Crystal  Case  Method  Average length of the bonds undergoing the stretching vibration [Å]  Longitudinal interatomic force constant (Cartesian IFC) of the bond [eV/Å²]  Portion of the band attributable to the stated motion [%]
β-Si3N4(0001) with 6.0 Cl and 6.0 NH per nm²  band of the antisymmetric Si-N stretch of NH bonded to two Si (mixed with the bend of NH bonded to two Si; motion of the slab's own bonds; 9 modes per cell), 1.5 nm² cell  r2SCAN+rVV10  1.692  22.7  61